Calculated properties

## InGaZnO4 in a low-density amorphous state at 5.53 g/cm³, O atom (bonded to 3 In and 1 Zn at 2.10 to 2.29 Å), pristine structure from quench run 5
LAK on r2SCAN geometries results
remark: such values missed their lab check; a learned potential made the glass
¹⁷O C_Q: 2.09 MHz